crystal, system, functional, remark, result
pre-reactive complex in the gas-phase insertion reaction of NbCl5 with SiCl2 to give Nb(SiCl3)Cl4, singlet, PW6B95-D3(BJ)//ωB97X-D3(BJ), not checked against measurements, enthalpy relative to the separated reactants at 298 K -52.9 kJ mol⁻¹
clean W(110), "reaction MoCl5 → MoCl4* + Cl* at a full inhibitor layer of butyltrihydroxysilane (bound by Si(nBu)(OH)3 → SiC4H11O3* + ½ H2; 5.4 per nm²), 1.48 nm² cell", r2SCAN+rVV10, "not checked against measurements; from a constrained structure, not a true saddle; the inhibitors move aside, over an unknown barrier", "apparent activation energy relative to the separated reactants 3.50 eV; change in transition-state energy on inhibition, inhibited minus uninhibited, most favourable site on each surface 10.26 eV"